Calculated properties

At the PBEsol level, a KSr2RuO5(010) slab (Immm) (thickness t = 12.2 Å) (remark: not the ground state) shows a magnetic moment per atom of 0.25 μ_B/atom. At the PBEsol level, a MgY3Pd2CuAl2(010) slab (Amm2) (thickness t = 6.2 Å) shows a density of states N(E) averaged over approximately EF ± 0.2 eV of 0.742 states/eV per atom.